Calculated properties

Within HSE06 hybrid DFT, N on P's site in zinc-blende InP (F-43m) (neutral) is found to have a shortest N–In distance around N (×4) of 2.27 angstrom and a spring constant along the N–In axis for each of the 4 nearest In atoms of 4.4 eV/Å².